Computed values

With transition-state theory on rev-vdW-DF2//r2SCAN+rVV10, we obtain for the etch step (*O)3Si(OH) + H2O(g) + H2O(g) → (*O)2Si(OH)2 + *OH + H2O(g) (H2O breaking the Si-O back bond, with a second H2O as the proton's relay) on amorphous SiO<sub>2</sub> surface with 1.4 free OH/nm² (at the silicon atom originally bound to oxygen at 1.62, 1.63, 1.65 and 1.66 Å, with the 1.66 Å bond being cleaved, 1.45 nm² slab model) (remark: r2SCAN+rVV10 missed its lab check on barriers; one patch of a glass that a learned potential made; one site of one small amorphous model; the barrier may be largely the molecule's release from another site; the surface is metastable, as it has a lower form) a log10 of the rate constant of crossing the barrier in s⁻¹ (from the adsorbed state, 25 °C) of 6.3, a log10 of the rate constant of crossing the barrier in s⁻¹ (from the adsorbed state, 250 °C) of 8.7 and a log10 of the rate constant of crossing the barrier in s⁻¹ (from the adsorbed state, 600 °C) of 9.9.
Calculations on the reaction SiH2Cl* → SiHCl* + H* (decomposition of an adsorbed fragment; the group's H moves to a surface Si atom that is three or more bonds from its site, and its Si atom bonds to a surface Si atom that is two bonds from its site) at the two atoms of one dimer (Si-SiH2Cl and Si-Cl) on otherwise clean Si(001)-2×1, strained by +3.0% in its plane (2.51 nm² cell) with transition-state theory on HSE06-D3(BJ)//r2SCAN+rVV10 (remark: r2SCAN+rVV10 missed its lab check on barriers; a bare dimer is flat rather than buckled in some state; a lower path may exist; on this stretched face a flat dimer may be lower; the reference surface relaxed to a lower form) yield a log10 of the rate constant of crossing the barrier in s⁻¹ (400 °C) of 1.8, a log10 of the rate constant of crossing the barrier in s⁻¹ (600 °C) of 4.4, a log10 of the rate constant of crossing the barrier in s⁻¹ (800 °C) of 6.0 and a log10 of the rate constant of crossing the barrier in s⁻¹ (1000 °C) of 7.2.
Calculations on the etch step *TiI3 + *I → TiI4(g) (the Ti is an adatom, and takes I from the terrace) on Ti(0001) + 0.8 I nm⁻² (terrace) (1.19 nm^2 surface supercell) with transition-state theory on RPBE//r2SCAN+rVV10 (remark: not checked against measurements; its electronic state is in doubt; r2SCAN+rVV10's magnetism here may be an artefact; the products lie above the transition state) yield a log10 of the rate constant of crossing the barrier in s⁻¹ (25 °C) of 5.4, a log10 of the rate constant of crossing the barrier in s⁻¹ (250 °C) of 8.5 and a log10 of the rate constant of crossing the barrier in s⁻¹ (600 °C) of 10.1.
With transition-state theory on r2SCAN+rVV10, we obtain for the reaction O-H* + O-SiH(NMe2)2* → (O)2SiH(NMe2)* + HNMe2 (later ligand exchange; following O-H* + SiH(NMe2)3 → O-SiH(NMe2)2* + HNMe2; the grafted Si is bonded to one O of the surface) on (-111) surface of monoclinic HfO<sub>2</sub>, hydroxylated with 2.3 terminal and 2.3 bridging OH per nm² (slab area 1.31 nm² per cell) (remark: this method missed its lab check on barriers; a higher saddle may lie on the way; other bonds change too) a log10 of the rate constant of crossing the barrier in s⁻¹ (100 °C) of 2.1, a log10 of the rate constant of crossing the barrier in s⁻¹ (200 °C) of 4.5, a log10 of the rate constant of crossing the barrier in s⁻¹ (300 °C) of 6.1 and a log10 of the rate constant of crossing the barrier in s⁻¹ (400 °C) of 7.3.
With transition-state theory on HSE06-D3(BJ)//r2SCAN+rVV10 with a ωB97M-V cluster correction, we obtain for the etch step (*N)2(*NH)Si(OH) + HCl(g) → (*N)2(*NH)SiCl + H2O(g) (HCl replacing OH) on β-Si<sub>3</sub>N<sub>4</sub>(0001) with a mixed termination of 6.0 NH<sub>2</sub> nm⁻² and 6.0 NH nm⁻² (supercell cross-section 1.50 nm²) (remark: r2SCAN+rVV10 missed its lab check on barriers; a higher saddle may lie on the way; a proton is already shared or passed in the adsorbed state) a log10 of the rate constant of crossing the barrier in s⁻¹ (from the adsorbed state, 25 °C) of -27.1, a log10 of the rate constant of crossing the barrier in s⁻¹ (from the adsorbed state, 250 °C) of -9.7 and a log10 of the rate constant of crossing the barrier in s⁻¹ (from the adsorbed state, 600 °C) of -0.4.
Calculations on the reaction O-H* + ZnEt2 → O-ZnEt* + C2H6 (first ligand exchange) on amorphous Al2O3 with 7.2 OH per nm² (1.11 nm² cell) with transition-state theory on rev-vdW-DF2//r2SCAN+rVV10 (remark: r2SCAN+rVV10 missed its lab check on barriers; one patch of a glass that a learned potential made) yield a log10 of the rate constant of crossing the barrier in s⁻¹ (from the adsorbed state, 100 °C) of 8.8, a log10 of the rate constant of crossing the barrier in s⁻¹ (from the adsorbed state, 200 °C) of 9.5, a log10 of the rate constant of crossing the barrier in s⁻¹ (from the adsorbed state, 300 °C) of 10.0 and a log10 of the rate constant of crossing the barrier in s⁻¹ (from the adsorbed state, 400 °C) of 10.3.
Calculations on the reaction Ga(CH3)3(g) + H* → Ga(CH3)2* + CH4(g) (exchange with a surface group; the two bonds swap partners) at a surface Ge atom next to Ge on Si(001)-(2×1):H (slab area 2.36 nm² per cell) with transition-state theory on HSE06-D3(BJ)//r2SCAN+rVV10 with a ωB97M-V cluster correction (remark: not checked against measurements) yield a log10 of the rate constant of crossing the barrier in s⁻¹ (from the adsorbed state, 800 °C) of 6.5 and a log10 of the rate constant of crossing the barrier in s⁻¹ (from the adsorbed state, 1000 °C) of 7.3.
Calculations on the reaction O-La(C5H5)2* + H2O → O-La(C5H5)(OH)* + CpH (co-reactant's ligand exchange; following O-H* + LaCp3 → O-La(C5H5)2* + CpH; the grafted La is bonded to one O and two OH of the surface) on hydroxylated hexagonal La2O3(0001), with 10.0 OH per nm² (1.20 nm² cell) with transition-state theory on r2SCAN+rVV10 (remark: this method missed its lab check on barriers; the barrier may be largely the molecule's release from another site; the products lie above the transition state; the reference surface relaxed to a lower form; the surface rearranged as it relaxed) yield a log10 of the rate constant of crossing the barrier in s⁻¹ (from the adsorbed state, 400 °C) of 7.5.
With transition-state theory on rev-vdW-DF2//r2SCAN+rVV10, we obtain for the reaction In(CH3)2* → InCH3* + CH3* (decomposition of an adsorbed fragment; the group's CH3 moves to a surface Ga atom that is three or more bonds from its site, and its In atom bonds to a surface Ga atom that is three or more bonds from its site) at two bonded surface atoms (Ga-CH3 and P-In(CH3)2) on otherwise uncovered (110) surface of GaP (periodic surface cell, 1.25 nm²) (remark: r2SCAN+rVV10 missed its lab check on barriers) a log10 of the rate constant of crossing the barrier in s⁻¹ (400 °C) of 8.6, a log10 of the rate constant of crossing the barrier in s⁻¹ (550 °C) of 9.2 and a log10 of the rate constant of crossing the barrier in s⁻¹ (700 °C) of 9.6.
With transition-state theory on RPBE//r2SCAN+rVV10, we obtain for the reaction NMe2* → MeN=CH2* + H* (ligand's decomposition on a metal; following HNMe2 → NMe2* + H) on bare Cu(111) (0.88 nm² cell) a log10 of the rate constant of crossing the barrier in s⁻¹ (100 °C) of 2.0, a log10 of the rate constant of crossing the barrier in s⁻¹ (200 °C) of 4.4, a log10 of the rate constant of crossing the barrier in s⁻¹ (300 °C) of 6.0 and a log10 of the rate constant of crossing the barrier in s⁻¹ (400 °C) of 7.1.
Calculations on the reaction O-H* + Ti(NMe2)4 → O-Ti(NMe2)3* + HNMe2 (first ligand exchange) on hydroxylated monoclinic ZrO2(-111), with 2.3 terminal OH, 2.3 bridging OH and 2.3 H2O per nm² (1.33 nm² cell) with transition-state theory on r2SCAN+rVV10 (remark: this method missed its lab check on barriers; a barrierless path may exist; a lower path may exist) yield a log10 of the rate constant of crossing the barrier in s⁻¹ (from the adsorbed state, 100 °C) of 11.2, a log10 of the rate constant of crossing the barrier in s⁻¹ (from the adsorbed state, 200 °C) of 11.5, a log10 of the rate constant of crossing the barrier in s⁻¹ (from the adsorbed state, 300 °C) of 11.6 and a log10 of the rate constant of crossing the barrier in s⁻¹ (from the adsorbed state, 400 °C) of 11.8.
With transition-state theory on rev-vdW-DF2//r2SCAN+rVV10, we obtain for the reaction F* + H* → HF(g) (recombinative desorption) at neighbouring atoms of two dimers in one row (Ge-F and Ge-H) on Ge(001)-(2×1), bare except at the reaction site (periodic surface cell, 2.56 nm²) (remark: r2SCAN+rVV10 missed its lab check on barriers) a log10 of the rate constant of crossing the barrier in s⁻¹ (300 °C) of 1.4, a log10 of the rate constant of crossing the barrier in s⁻¹ (400 °C) of 3.1 and a log10 of the rate constant of crossing the barrier in s⁻¹ (500 °C) of 4.4.
Calculations on the reaction Ga(CH3)2* + H* → GaCH3* + CH4(g) (elimination from an adsorbed fragment; the group's CH3 leaves with the other site's H) at two bonded surface atoms (Al-H and N-Ga(CH3)2) on otherwise uncovered (10-10) surface of AlN (periodic surface cell, 1.23 nm²) with transition-state theory on ωB97M-V//r2SCAN+rVV10 (remark: not checked against measurements; the forward barrier counts from a state in which a bond has already changed; the surface rearranged as it relaxed) yield a log10 of the rate constant of crossing the barrier in s⁻¹ (from an intermediate, 1100 °C) of 6.9, a log10 of the rate constant of crossing the barrier in s⁻¹ (from an intermediate, 1350 °C) of 7.9 and a log10 of the rate constant of crossing the barrier in s⁻¹ (from an intermediate, 1600 °C) of 8.7.
With transition-state theory on rev-vdW-DF2//r2SCAN+rVV10, we obtain for the reaction SiH2I2 → SiH2I* + I* (dissociative adsorption) on bare TiN(100) surface (periodic surface cell, 1.16 nm²) (remark: r2SCAN+rVV10 missed its lab check on barriers; a barrierless path may exist; its electronic state is in doubt) a log10 of the rate constant of crossing the barrier in s⁻¹ (from the adsorbed state, 100 °C) of 11.2, a log10 of the rate constant of crossing the barrier in s⁻¹ (from the adsorbed state, 200 °C) of 11.4, a log10 of the rate constant of crossing the barrier in s⁻¹ (from the adsorbed state, 300 °C) of 11.5 and a log10 of the rate constant of crossing the barrier in s⁻¹ (from the adsorbed state, 400 °C) of 11.6.
Calculations on the reaction Mg(C5H5)2(g) → MgC5H5* + C5H5* (dissociative adsorption; MgC5H5 goes to the N atom and C5H5 to the In atom) at two top atoms that face each other across a trough (bare In and bare N) on clean InN(11-20) (1.40 nm² cell) with transition-state theory on RPBE//r2SCAN+rVV10 (remark: r2SCAN+rVV10 missed its lab check on barriers; a higher saddle may lie on the way; a lower path may exist; the saddle may be that of another motion) yield a log10 of the rate constant of crossing the barrier in s⁻¹ (from the adsorbed state, 400 °C) of 4.5 and a log10 of the rate constant of crossing the barrier in s⁻¹ (from the adsorbed state, 550 °C) of 6.1.
Calculations on the ligand transfer F* + HBr → Br* + HF, which hands Br to a top In atom (originally bonded to 6 F) on InF<sub>3</sub> (01-12) (1.17 nm^2 surface supercell) with transition-state theory on r2SCAN+rVV10 (remark: this method missed its lab check on barriers) yield a log10 of the rate constant of crossing the barrier in s⁻¹ (from the adsorbed state, 150 °C) of 11.2, a log10 of the rate constant of crossing the barrier in s⁻¹ (from the adsorbed state, 250 °C) of 11.4 and a log10 of the rate constant of crossing the barrier in s⁻¹ (from the adsorbed state, 350 °C) of 11.6.
Calculations on the reaction O-H* + TiCl4 → O-TiCl3* + HCl (first ligand exchange) on hydroxylated MgO(111), with 13.1 bridging OH per nm² (0.91 nm² cell) with transition-state theory on HSE06-D3(BJ)//r2SCAN+rVV10 (remark: r2SCAN+rVV10 missed its lab check on barriers; a lower path may exist; the path was followed in a higher electronic state; the saddle may be that of another motion) yield a log10 of the rate constant of crossing the barrier in s⁻¹ (from an intermediate, 100 °C) of 8.4, a log10 of the rate constant of crossing the barrier in s⁻¹ (from an intermediate, 200 °C) of 9.2, a log10 of the rate constant of crossing the barrier in s⁻¹ (from an intermediate, 300 °C) of 9.7 and a log10 of the rate constant of crossing the barrier in s⁻¹ (from an intermediate, 400 °C) of 10.0.
With transition-state theory on RPBE//r2SCAN+rVV10, we obtain for the reaction Et* → CH2=CH2* + H* (ligand's decomposition on a metal; following C2H6 → Et* + H) on clean platinum (111) surface (periodic surface cell, 1.07 nm²) (remark: its electronic state is in doubt) a log10 of the rate constant of crossing the barrier in s⁻¹ (100 °C) of 2.3, a log10 of the rate constant of crossing the barrier in s⁻¹ (200 °C) of 4.5, a log10 of the rate constant of crossing the barrier in s⁻¹ (300 °C) of 5.9 and a log10 of the rate constant of crossing the barrier in s⁻¹ (400 °C) of 6.9.